Q: What does DFT (PBE) give for B1 magnesium telluride?
A: The bulk elastic modulus is 46 GPa.

Q: What does DFT (PBE) give for ordered Al0.5Ga1.5O3 (#146)?
A: The hole effective mass (harmonic mean over directions) is 1.506 m₀.